## single gas-phase pair of neutral Sr and Au atoms, lowest electronic state found, relative to the separate atoms
scalar-relativistic PBE0 results
remark: not checked against measurements
interaction energy (0.8 Å apart): 661.6 eV
interaction energy (0.9 Å apart): 403.4 eV
interaction energy (1 Å apart): 249.7 eV
interaction energy (1.1 Å apart): 157.5 eV
interaction energy (1.2 Å apart): 100.8 eV
interaction energy (1.3 Å apart): 65.18 eV

## the reaction CH3N* → CH2N* + H* on Ru(10-11)
harmonic transition-state theory on rev-vdW-DF2 results
remark: this method missed its lab check on barriers
log10 of the forward rate constant in s⁻¹ (200 °C): 6.3
log10 of the forward rate constant in s⁻¹ (300 °C): 7.4
log10 of the forward rate constant in s⁻¹ (400 °C): 8.2
log10 of the backward rate constant in s⁻¹ (300 °C, per site at unit coverages): 6.8

## reaction Ni(CH2CHCH2)Cp(g) + 2 SiH4(g) → NiSi2(s) + CpH(g) + CH3CHCH2(g) + 3 H2(g)
CCSD(T) with measured sublimation enthalpies and rev-vdW-DF2's formation energy of the solid results
reaction enthalpy at 298 K: -2.11 eV

## methyl-terminated amorphous SiO₂ with residual OH (2.8 Si-CH₃ and 1.4 OH per nm²), a model of SiOCH, reaction [C4H10O3Si]H* + RuO4 → [C4H10O3Si]RuO3(OH)* at a full inhibitor layer of butyltrihydroxysilane (bound by Si(nBu)(OH)3 → SiC4H11O3* + H*; 2.8 per nm²), less one molecule per cell,, 1.45 nm² cell, gas at 10 Pa
transition-state theory on rev-vdW-DF2//r2SCAN+rVV10 results
remark: not checked against measurements; an unconfirmed saddle; one patch of a glass that a learned potential made; the product can fall back, so it assumes a further step that takes 1 s; the slab may have a lower form; with estimated vibrations
log10 of the net rate per site in s⁻¹, ignoring competing reactions (150 °C): -18.9
log10 of the net rate per site in s⁻¹, ignoring competing reactions (250 °C): -17.7
log10 of the net rate per site in s⁻¹, ignoring competing reactions (350 °C): -17.0

## aqueous half-reaction [RuF(H2O)5]³⁺ + e⁻ ⇌ [RuF(H2O)5]²⁺
LC-ωPBE-D3(BJ)/SMD//B3LYP-D4 with no outer waters and a literature proton hydration energy results
remark: the same calculation in ωB97M-V/SMD missed its lab check; the method's mean absolute error on like measurements is 0.44 V
standard reduction potential vs SHE: 2.42 V

## single Ti atom on suspended single-layer 1T-HfS₂ with one V_S in the top face
r2SCAN+rVV10 results
remark: this method missed its lab check; a site away from the opening is lower
binding energy (at its deepest site, against the free atom, positive if bound): 4.46 eV
energy relative to bulk Ti (at its deepest site): 0.42 eV
energy relative to an adatom on the pristine sheet (at its deepest site): -0.36 eV

## CH₂CHCHC* → CHCHCHC* + H* on Al/Ni-terminated NiAl(110)
rev-vdW-DF2 results
C-H distance in the transition state (breaking bond): 1.63 Å
magnitude of the transition state's imaginary frequency (rigid slab): 805 cm-1
net Bader charge on the adsorbate in the transition state: -2.13 e
zero-point correction to the forward barrier: -0.16 eV

## gaseous FeI2, name: iron diiodide
ωB97M-V//ωB97X-D3(BJ) results
change in the anion's energy on relaxing from the neutral's geometry: -0.03 eV

## amorphous In-Ga-Zn oxide (In:Ga:Zn = 2:1:2), Zn atom (bonded to 4 O; 3.71 Å from the defect) at interstitial H (charge -1; as a hydroxyl; nearest metals Zn at 2.3 Å, Ga at 2.5 Å, Ga at 2.5 Å, Zn at 2.6 Å and Zn at 2.8 Å)
HSE06 on r2SCAN geometries results
remark: such values missed their lab check; a learned potential made the glass; metals trap two of the electrons, and in HSE06 such forms are almost never as stable as charge +1
quadrupole coupling C_Q of ⁶⁷Zn: 11.2 MHz

## amorphous InGaZnO_x (In/Ga/Zn molar ratio 1/3/2), Ga atom (bonded to 4 O; 3.27 Å from the defect) at interstitial H (charge -1; as H on metal; nearest metals Ga at 1.5 Å, Zn at 2.6 Å, Ga at 3.0 Å, Ga at 3.0 Å and Ga at 3.1 Å)
r2SCAN results
remark: not checked against measurements; a learned potential made the glass; usually not the lowest form at this charge; without the cell's charged background, about 0.2 eV higher per unit of positive charge; with the core hole its sign may differ
initial-state Ga 1s binding-energy shift (relative to its element's mean in the defect-free film): -0.30 eV
initial-state Ga 1s binding-energy shift (relative to the same atom without the defect): -0.23 eV

## amorphous InGaZnO_x (In/Ga/Zn molar ratio 3/1/2), In atom (neighbours O at 2.08, 2.10, 2.12, 2.18 and 2.19 Å; nearest metal Zn at 3.04 Å), defect-free, quenched sample 6
r2SCAN ΔSCF results
remark: not checked against measurements; a learned potential made the glass
core-level In 3d binding-energy shift (relative to its element's mean in the defect-free film): -0.15 eV

## Si(111) with one H bonded to every outermost Si atom, etch step (*Si)Si(OH)3 + OH(g) → *Si• + Si(OH)4(g) (OH• breaking the last Si-Si back bond; once the site has reacted with 2 H2O), 1.15 nm² cell
RPBE//r2SCAN+rVV10 results
remark: r2SCAN+rVV10 missed its lab check on barriers; its electronic state is in doubt; no saddle was found; semilocal DFT tends to lower or remove radicals' barriers
overall barrier (largest rise from any state to a later one, desorption included): 0.00 eV

## splitting of chemisorbed SiF₂ into adsorbed SiF and a fluorine adatom on Si-terminated WSi₂(112) with the tetragonal structure
rev-vdW-DF2 results
remark: not checked against measurements; the surface itself rearranges
reaction energy (each species adsorbed separately): -0.10 eV

## gaseous RhCp(CO)(NMe3), name: carbonyl(cyclopentadienyl)(trimethylamine)rhodium
ωB97M-V//ωB97X-D3(BJ) results
Rh 4d share of the extra electron's orbital in the relaxed anion: 51 %
C 2p share of the extra electron's orbital in the relaxed anion: 20 %
Rh 5s share of the extra electron's orbital in the relaxed anion: 14 %
C 2s share of the extra electron's orbital in the relaxed anion: 5 %
N 2p share of the extra electron's orbital in the relaxed anion: 4 %
root-mean-square radius of the extra electron's orbital in the relaxed anion: 1.9 Å

## CH₃CH₂CH₂C(ads) → CH₃CH₂CHC(ads) + H(ads) on Si-terminated CoSi₂(111)
harmonic transition-state theory on r2SCAN+rVV10//rev-vdW-DF2 results
remark: the same calculation in rev-vdW-DF2 missed its lab check on barriers
log10 of the forward rate constant in s⁻¹ (200 °C): 5.8
log10 of the forward rate constant in s⁻¹ (300 °C): 7.1
log10 of the forward rate constant in s⁻¹ (400 °C): 8.0
log10 of the backward rate constant in s⁻¹ (300 °C, per site at unit coverages): 4.4

## rutile TiO₂ supercell (8 formula units) with 1 Bi and 1 Ta substituting for Ti atoms, lowest arrangement found, stress-free, space group Cm
r2SCAN+rVV10 results
remark: not checked against measurements
share of O in the valence band edge: 0.59
share of Bi in the valence band edge: 0.26
share of Ti in the valence band edge: 0.14
share of Ti in the conduction band edge: 0.88
share of Ta in the conduction band edge: 0.06
share of O in the conduction band edge: 0.05

## SiF₂I₂(ads) → SiF₂I(ads) + I(ads) on Si-terminated NbSi₂(101̄2)
harmonic transition-state theory on rev-vdW-DF2 results
remark: this method missed its lab check on barriers; the saddle is mainly another motion than the bond's breaking
log10 of the forward rate constant in s⁻¹ (200 °C): 11.1
log10 of the forward rate constant in s⁻¹ (300 °C): 11.4
log10 of the forward rate constant in s⁻¹ (400 °C): 11.5
log10 of the backward rate constant in s⁻¹ (300 °C, per site at unit coverages): -3.0
log10 of the reaction probability per collision from the gas (300 °C): -1.2

## NiCl adsorbed on Ni/Si-terminated NiSi(111)
r2SCAN+rVV10//rev-vdW-DF2 results
remark: the same calculation in rev-vdW-DF2 missed its lab check
formation energy (against Ni(s), HCl(g) and H2(g)): -2.05 eV

## the gas-phase dissociative ionization e⁻ + Ni(CO)2(PF3) → Ni(CO)(PF3) + CO⁺ + 2 e⁻
B2GP-PLYP-D3(BJ)//ωB97X-D3(BJ) results
remark: not checked against measurements
thermochemical threshold energy at 0 K: 15.88 eV

## orthorhombic Pca2_1 Hf₀.₅Zr₀.₅O₂ with Al and Ti on 12.5% and 6.25% of the cation sites and compensating V_O on 3.12% of the O sites, stress-free, one quasi-random Hf13Zr13Al4Ti2O62 cell
PBEsol results
remark: a more distorted form of the stress-free polar phase is lower
mean static permittivity (at fixed strain): 25.4
static permittivity along the long axis a (at fixed strain): 21.1
static permittivity along b (at fixed strain): 27.2
static permittivity along the polar axis c (at fixed strain): 28.0

## zinc- and tin-codoped wurtzite GaN, with 16.7% and 16.7% of cation sites occupied, respectively, stress-free, one quasi-random Ga32Zn8Sn8N48 cell, single domain
r2SCAN results
remark: the same calculation in r2SCAN+rVV10 missed its lab check
piezoelectric constant d33: 3.6 pm/V
piezoelectric constant d31: -1.8 pm/V
piezoelectric constant d15: -3.8 pm/V
piezoelectric constant d33,f of a clamped film (along c): 2.57 pm/V

## single Ir adatom at an A-type step on Ir(111) with W in every other edge site
transition-state theory on PBEsol with r2SCAN+rVV10's prefactor results
remark: the same calculation in r2SCAN+rVV10 missed its lab check on barriers; the added element's arrangement is assumed
rate per path of descending the step by a hop (25 °C): 68000 s⁻¹
rate per path of descending the step by a hop (100 °C): 2.2e+06 s⁻¹
rate per path of descending the step by a hop (250 °C): 1.2e+08 s⁻¹
rate per path of descending the step by a hop (400 °C): 1e+09 s⁻¹

## a-InZnO (In:Zn = 1:3), O atom (bonded to 3 In and 1 Zn; 2.27 Å from the defect) at interstitial H (charge +1; as a hydroxyl; nearest metals Zn at 2.4 Å, Zn at 2.4 Å, Zn at 2.4 Å, In at 2.5 Å and In at 2.7 Å)
HSE06 on r2SCAN geometries results
remark: such values missed their lab check; a learned potential made the glass
quadrupole coupling C_Q of ¹⁷O: 2.05 MHz

## amorphous InGaZnO_x (In/Ga/Zn molar ratio 5/1/6), Zn atom (bonded to 3 O; to 4 O without the defect; 3.18 Å from the defect) at an O vacancy holding two H (charge +2; as one H on metal and a hydroxyl; the missing O was bonded to 1 In, 1 Ga and 1 Zn; nearest metals Zn at 1.7 Å, Ga at 2.0 Å, In at 2.8 Å, Zn at 3.3 Å and Zn at 3.3 Å)
HSE06 on r2SCAN geometries results
remark: such values missed their lab check; a learned potential made the glass
quadrupole coupling C_Q of ⁶⁷Zn: 50.7 MHz

## gas-phase dissociative ionization e⁻ + InH2(NEt2) → InH(NEt2) + H⁺ + 2 e⁻
ωB97M-V//ωB97X-D3(BJ) results
remark: not checked against measurements
thermochemical threshold energy at 0 K: 16.52 eV

## bare Ru(0001) vs. methylated a-SiO₂ as a SiOCH model (2.8 nm⁻² Si-CH₃, 1.4 nm⁻² OH), initial uptake of (ethylcyclopentadienyl)(pyrrolyl)ruthenium after the inhibitor bis(dimethylamino)dimethylsilane (100 Pa; a full layer wherever it stays), precursor at 10 Pa
transition-state theory on rev-vdW-DF2//r2SCAN+rVV10 (no better than guessing on published processes) results
remark: this method missed its lab check on sticking probabilities; first steps on ideal surfaces, not a film's selectivity; one patch of a glass that a learned potential made; the slab may have a lower form; this approach missed its lab check on selectivity; uptake on Ru(0001) may be too high; uptake on SiOCH is rough
log10 of the uptake rate on Ru(0001) over that on SiOCH (150 °C): 2.8
log10 of the uptake rate on Ru(0001) over that on SiOCH (250 °C): 1.3
log10 of the uptake rate on Ru(0001) over that on SiOCH (350 °C): 0.6

## aqueous Si(OSi(OH)3)(OH)2-NHSiH3, before any attack on the bond shown by the dash
B3LYP-D4/C-PCM results
Si-N distance (bond to the leaving group): 1.702 Å

## OH* + * → H* + O* on Mo(321), with * a surface site
RPBE//rev-vdW-DF2 results
remark: not checked against measurements
reaction energy (each species adsorbed separately): -0.66 eV

## reaction RhCp(CO)2(g) + 17/14 Al(CH3)3(g) + 1/2 H2(g) → RhAl(s) + 3/14 Al(CH3)2Cp(g) + CpH(g) + 2 CO(g) + 15/7 CH4(g)
RPBE//rev-vdW-DF2 results
remark: this method missed its lab check, putting depositions too far uphill
electronic reaction energy: -1.66 eV
reaction free energy with each gas at 1 bar (200 °C): -3.00 eV
reaction free energy with each gas at 1 bar (300 °C): -3.27 eV
reaction free energy with each gas at 1 bar (400 °C): -3.54 eV

## gas-phase DEA reaction ZrI₄ + e⁻ → ZrI₃ + I⁻
PBE0-D3(BJ)//ωB97X-D3(BJ) results
remark: not checked against measurements
thermochemical threshold energy at 0 K: 0.45 eV

## m-HfO₂, P_Hf, charge 0, spin 1/2, about C1 symmetry, nucleus: P with 3 O at 1.57 to 1.59 Å, part of the defect and with the most spin
HSE06 results
remark: this charge is never the stable one; the isotropic part lacks core polarization
isotropic ³¹P hyperfine coupling a: 3397 MHz
axial ³¹P hyperfine coupling b (A∥ = a + 2b): 191 MHz

## AlH3(N(CH3)3) adsorbed on Al-terminated θ-CuAl2(001) precovered with 8.2 Cl per nm², 1.46 nm² cell
optB88-vdW//rev-vdW-DF2 results
remark: the same calculation in rev-vdW-DF2 missed its lab check on clean surfaces; the surface itself rearranges
adsorption energy (negative if bound): -2.32 eV